Simulation summary

HSE06 (relaxed in HSE06) gives H interstitial in amorphous In-Ga-Zn-O (In:Ga:Zn = 1:2:1) (mean over sites) (remark: a learned potential made the glass; not checked against measurements) a lowest single-hop barrier (charge +1, the proton moves to another O) of 0.79 eV.
HSE06 predicts that oxygen vacancy in 3:2:1 amorphous In-Ga-Zn oxide (In:Ga:Zn cation ratio) (mean over 5 sites with 1 In + 2 Ga around the O site) (remark: a learned potential made the glass; not checked against measurements) has a lowest single-hop barrier (charge +2, the vacancy moves) of 0.88 eV.
HSE06 predicts that interstitial H in amorphous InGaZnO4 of low density (5.24 g/cm³) (mean over 5 sites with 1 Ga + 1 Zn around the hydroxyl's O) (remark: a learned potential made the glass; not checked against measurements) has a lowest single-hop barrier (charge +1, the proton moves to another O) of 0.52 eV.
HSE06 predicts that an interstitial H2 molecule in amorphous In-Ga-Zn oxide (In:Ga:Zn = 3:1:2) (mean over sites beside voids) (remark: a learned potential made the glass; not checked against measurements) has a lowest single-hop barrier (charge 0, from H2 to one H on metal and a hydroxyl) of 0.57 eV and a lowest single-hop barrier (charge 0, H2 moves to another place) of 0.95 eV.